Simulation summary

formula, symmetry, system, method, result
Ba3In2O6, "I4/mmm, tetragonal", "under uniaxial strain of +2% in the [110] direction, other dimensions fixed", PBEsol, lowest zone-center optical phonon frequency (negative if imaginary) 45.78 cm-1; average high-frequency dielectric constant 4.860; direction-averaged n(0) 2.204
Ni2CuSn, "I4/mmm, tetragonal", -, PBEsol, lowest zone-center optical phonon frequency (negative if imaginary) 149.8 cm-1; basal-plane ρe-ph at 300 K 8.879 uOhm cm; phonon-limited resistivity along the c axis at 300 K 5.676 uOhm cm; λ 0.250; conduction-electron mean free path at 300 K 12.62 nm
In3GaSb4, "I-42m, tetragonal", -, MACE-MPA-0 (machine-learned potential), lowest zone-center optical phonon frequency (negative if imaginary) 47.44 cm-1
Ti3Pt4, "I4/mmm, tetragonal", -1.6% [100] uniaxial strain, PET-MAD-S 1.6 (machine-learned potential), lowest zone-center optical phonon frequency (negative if imaginary) 57.31 cm-1
Rb3K3TeS2Se3, "R3, rhombohedral", -, PBEsol, lowest zone-center optical phonon frequency (negative if imaginary) 29.52 cm-1
Li2Ba2BiAs, "P-6m2, hexagonal", -, PBEsol, lowest zone-center optical phonon frequency (negative if imaginary) 60.54 cm-1
TaSi2 (tantalum disilicide), "Fddd, orthorhombic", -, SevenNet-0 (machine-learned potential), lowest zone-center optical phonon frequency (negative if imaginary) 94.61 cm-1
Ca2MgRh2, "Immm, orthorhombic", -, r2SCAN, lowest zone-center optical phonon frequency (negative if imaginary) 76.77 cm-1
In3Al3Sb2As4, "P3m1, trigonal", -2% equibiaxial strain in (11-20), PBEsol, lowest zone-center optical phonon frequency (negative if imaginary) 27.49 cm-1
Pd5Ag, "P4/mmm, tetragonal", -, PBEsol, lowest zone-center optical phonon frequency (negative if imaginary) 68.41 cm-1
MgPb2S2Se, "Immm, orthorhombic", -, SevenNet-l3i5 (machine-learned potential), lowest zone-center optical phonon frequency (negative if imaginary) 39.08 cm-1
dehydroxylated pyrophyllite (Al2Si4O11), -, +1.5% equibiaxial strain in (001), SevenNet-0+D3(BJ) (machine-learned potential), lowest zone-center optical phonon frequency (negative if imaginary) 84.65 cm-1
CaCd3O4, "Pm-3m, cubic", -, LDA, lowest zone-center optical phonon frequency (negative if imaginary) 102.0 cm-1
Mg2HgO3, I4/mmm, -, PET-OMAD-S (machine-learned potential), lowest zone-center optical phonon frequency (negative if imaginary) -42.72 cm-1
wolframite-type gallium orthotantalate, "P2/c, monoclinic", +1.2% equibiaxial strain in (001), PBEsol, lowest zone-center optical phonon frequency (negative if imaginary) 110.8 cm-1
Zr2TaNbGe2, "Immm, orthorhombic", -1.5% equibiaxial strain in (001), HSE06, lowest zone-center optical phonon frequency (negative if imaginary) 125.3 cm-1
Zn2SSe, "I-42d, tetragonal", -0.5% equibiaxial strain in (110), PBEsol, lowest zone-center optical phonon frequency (negative if imaginary) 75.31 cm-1
LiNbO3-type zinc metagermanate, "R3c, rhombohedral", -, r2SCAN, lowest zone-center optical phonon frequency (negative if imaginary) 125.8 cm-1; average high-frequency dielectric constant 4.293; direction-averaged n(0) 2.072; optical anisotropy Δn (ne − no) -0.025
RaInO6I, P312, -, r2SCAN, lowest zone-center optical phonon frequency (negative if imaginary) 77.96 cm-1; average high-frequency dielectric constant 3.194; direction-averaged n(0) 1.787
CsLiTeCl6, "P312, trigonal", at 4 GPa, r2SCAN, lowest zone-center optical phonon frequency (negative if imaginary) -43.16 cm-1; average high-frequency dielectric constant 3.480; direction-averaged n(0) 1.866; optical anisotropy Δn (ne − no) -0.046
ScInN2, "Pmmn, orthorhombic", -, PBEsol, lowest zone-center optical phonon frequency (negative if imaginary) 113.5 cm-1; average high-frequency dielectric constant 9.210; direction-averaged n(0) 3.035
Mn2YBiO6, "R3, rhombohedral", -, r2SCAN, lowest zone-center optical phonon frequency (negative if imaginary) 108.6 cm-1
NiInAs, "P4/nmm, tetragonal", -, PBEsol, lowest zone-center optical phonon frequency (negative if imaginary) -28.07 cm-1
InGaSb2, C222, -, MACE-MPA-0 (machine-learned potential), lowest zone-center optical phonon frequency (negative if imaginary) 30.35 cm-1